Computed values

LAK on r2SCAN geometries run on amorphous In-Ga oxide (In:Ga = 1:5), O atom (bonded to 2 In and 1 Ga; 3.14 Å from the defect) at an O vacancy (charge 0; the missing O was bonded to 1 In and 2 Ga; nearest metals In at 1.8 Å, Ga at 1.8 Å, Ga at 3.0 Å, Ga at 3.1 Å and Ga at 3.5 Å) (remark: such values missed their lab check; a learned potential made the glass) finished: ¹⁷O QCC (C_Q) = -3.71 MHz
HSE06 on r2SCAN geometries run on amorphous indium-zinc oxide (1:3 In:Zn), O atom (bonded to 1 In and 3 Zn; to 1 In and 4 Zn without the defect; 3.19 Å from the defect) at an O vacancy holding two H (charge 0; as two H on metals; the missing O was bonded to 1 In and 3 Zn; nearest metals In at 2.0 Å, Zn at 2.1 Å, Zn at 2.1 Å, Zn at 2.3 Å and In at 3.3 Å) (remark: such values missed their lab check; a learned potential made the glass) finished: ¹⁷O QCC (C_Q) = 2.93 MHz
LAK on r2SCAN geometries run on amorphous indium-zinc oxide (1:2 In:Zn), O atom (bonded to 1 In and 3 Zn; 2.92 Å from the defect) at an O vacancy holding one H (charge +1; as H on metal; the missing O was bonded to 4 Zn; nearest metals Zn at 1.9 Å, Zn at 1.9 Å, Zn at 2.0 Å, Zn at 2.5 Å and Zn at 3.5 Å) (remark: such values missed their lab check; a learned potential made the glass; the sign means little, as η is near 1) finished: ¹⁷O QCC (C_Q) = -1.64 MHz
r²SCAN run on amorphous In-Ga-Zn oxide (In:Ga:Zn = 2:1:3), O atom (bonded to 2 In and 1 Zn; 3.78 Å from the defect) at interstitial H (charge -1; as a hydroxyl; nearest metals Zn at 2.5 Å, Zn at 2.5 Å, In at 2.7 Å, Ga at 2.7 Å and Zn at 3.2 Å) (remark: such values missed their lab check; a learned potential made the glass; it may ionize in a larger cell; metals trap two of the electrons, and in HSE06 such forms are almost never as stable as charge +1) finished: ¹⁷O QCC (C_Q) = 5.03 MHz, EFG asymmetry parameter η = 0.29
HSE06 on r2SCAN geometries run on amorphous indium-gallium oxide (3:1 In:Ga), O atom (bonded to 3 In; to 4 In without the defect; 2.68 Å from the defect) at an O vacancy (charge 0; the missing O was bonded to 4 In; nearest metals In at 1.7 Å, In at 2.2 Å, In at 2.4 Å, In at 2.8 Å and In at 3.3 Å) (remark: such values missed their lab check; a learned potential made the glass; it may ionize in a larger cell) finished: ¹⁷O QCC (C_Q) = 3.34 MHz
HSE06 on r2SCAN geometries run on amorphous In-Zn oxide (In:Zn = 1:5), O atom (bonded to 1 In and 3 Zn; 2.83 Å from the defect) at interstitial H (charge -1; as H on metal; nearest metals Zn at 1.7 Å, Zn at 1.7 Å, Zn at 2.9 Å, Zn at 3.1 Å and Zn at 3.2 Å) (remark: such values missed their lab check; a learned potential made the glass; usually not the lowest form at this charge) finished: ¹⁷O QCC (C_Q) = 1.90 MHz
LAK on r2SCAN geometries run on amorphous gallium-zinc oxide (2:1 Ga:Zn), O atom (bonded to 3 Ga; 2.55 Å from the defect) at an O vacancy (charge 0; the missing O was bonded to 2 Ga and 1 Zn; nearest metals Ga at 1.6 Å, Zn at 1.8 Å, Ga at 2.3 Å, Ga at 2.5 Å and Zn at 3.4 Å) (remark: such values missed their lab check; a learned potential made the glass) finished: ¹⁷O QCC (C_Q) = 5.30 MHz
HSE06 on r2SCAN geometries run on amorphous indium-gallium oxide (2:1 In:Ga), O atom (bonded to 2 In and 1 Ga; to 3 In and 1 Ga without the defect; 2.79 Å from the defect) at an O vacancy (charge +2; the missing O was bonded to 4 In; nearest metals In at 2.3 Å, In at 2.3 Å, In at 2.5 Å, In at 2.7 Å and Ga at 3.8 Å) (remark: such values missed their lab check; a learned potential made the glass; the sign means little, as η is near 1) finished: ¹⁷O QCC (C_Q) = 4.44 MHz
HSE06 on r2SCAN geometries run on amorphous In-Ga-Zn oxide (In:Ga:Zn = 2:1:1), O atom (bonded to 3 In and 1 Ga; 2.51 Å from the defect) at an O vacancy (charge +2; the missing O was bonded to 1 In, 2 Ga and 1 Zn; nearest metals In at 1.9 Å, Ga at 2.2 Å, Zn at 2.2 Å, Ga at 2.3 Å and Zn at 2.9 Å) (remark: such values missed their lab check; a learned potential made the glass) finished: ¹⁷O QCC (C_Q) = 4.74 MHz
r²SCAN run on In-Ga-Zn oxide (amorphous, 1:1:2 metal atomic ratio), O atom (bonded to 2 In and 2 Zn; 2.90 Å from the defect) at an O vacancy with one H 3.4 Å away (charge -1; as H on metal; the missing O was bonded to 1 Ga and 3 Zn; the metals nearest to the vacant site are Zn at 1.5 Å, Ga at 1.6 Å, Zn at 2.8 Å, Zn at 3.3 Å and Zn at 3.4 Å) (remark: such values missed their lab check; a learned potential made the glass; metals trap two of the electrons, and in HSE06 such forms are almost never as stable as charge +1) finished: ¹⁷O QCC (C_Q) = 2.02 MHz, EFG asymmetry parameter η = 0.62
LAK on r2SCAN geometries run on amorphous In-Zn oxide (In:Zn = 2:1), O atom (bonded to 2 In and 2 Zn; 3.44 Å from the defect) at an O vacancy holding two H (charge +2; as one H on metal and a hydroxyl; the missing O was bonded to 4 In; nearest metals In at 1.9 Å, In at 2.0 Å, In at 2.4 Å, In at 2.6 Å and In at 3.3 Å) (remark: such values missed their lab check; a learned potential made the glass; includes a lasting rearrangement of the glass) finished: ¹⁷O QCC (C_Q) = 1.62 MHz
HSE06 on r2SCAN geometries run on am-Ga2O3, O atom (bonded to 3 Ga; 2.86 Å from the defect) at an O vacancy (charge 0; the missing O was bonded to 3 Ga; nearest metals Ga at 1.6 Å, Ga at 1.6 Å, Ga at 2.7 Å, Ga at 3.1 Å and Ga at 3.6 Å) (remark: such values missed their lab check; a learned potential made the glass) finished: ¹⁷O QCC (C_Q) = 6.28 MHz
LAK on r2SCAN geometries run on In-Ga-Zn oxide (amorphous, 2:3:1 metal atomic ratio), O atom (bonded to 1 In, 2 Ga and 1 Zn at 1.91 to 2.22 Å), melt-quench model no. 7, without defects (remark: such values missed their lab check; a learned potential made the glass; the sign means little, as η is near 1) finished: ¹⁷O QCC (C_Q) = 2.59 MHz
HSE06 on r2SCAN geometries run on non-crystalline InGaZnO4 formed by cooling at 3 kelvin per picosecond, O atom (bonded to 3 In and 1 Ga; 3.97 Å from the defect) at interstitial H (charge -1; as H on metal; nearest metals In at 1.8 Å, Zn at 2.5 Å, Ga at 2.9 Å, In at 3.1 Å and Ga at 3.1 Å) (remark: such values missed their lab check; a learned potential made the glass; usually not the lowest form at this charge; includes a lasting rearrangement of the glass) finished: ¹⁷O QCC (C_Q) = 2.48 MHz
LAK on r2SCAN geometries run on In-Ga-Zn oxide (amorphous, 1:3:2 metal atomic ratio), O atom (bonded to 1 In and 2 Ga; 3.02 Å from the defect) at interstitial H (charge -1; as H on metal; nearest metals Ga at 1.6 Å, Zn at 1.8 Å, Ga at 3.1 Å, In at 3.2 Å and Ga at 3.3 Å) (remark: such values missed their lab check; a learned potential made the glass; usually not the lowest form at this charge) finished: ¹⁷O QCC (C_Q) = 4.26 MHz
LAK on r2SCAN geometries run on In-Ga-Zn oxide (amorphous, 1:4:1 metal atomic ratio), O atom (bonded to 2 Ga and 1 Zn at 1.82 to 2.08 Å), melt-quench model no. 7, without defects (remark: such values missed their lab check; a learned potential made the glass) finished: ¹⁷O QCC (C_Q) = 4.40 MHz